Calculated properties

Task: estimate the r2SCAN on r2SCAN+rVV10 geometries result for a surface Cu atom (bonded to 8 Cu, and to O of the adsorbate; level with the adsorbate-free surface's top heavy atom; one of 4 alike) beside the adsorbed product of the step H2O → OH* + H* (H2O dissociates at a bond to H) on pristine Cu(100) (adsorbed at an areal density of 0.99/nm²) (remark: the product may have lower forms).
Answer: Bader charge of Cu (ground state) 0.15 e and Bader charge of Cu (with the core hole, counting its charge) 0.63 e